DFT results

H₂Se on unpassivated, bare Rh(111), non-dissociative adsorption, θ = 1.01 nm⁻² by r²SCAN+rVV10 (remark: at best metastable, as a reacted form is lower in r2SCAN+rVV10) -> min. d(Se–Rh), adsorbate Se to surface Rh 2.40 Å, largest Δr(Se–H) upon adsorption 0.022 Å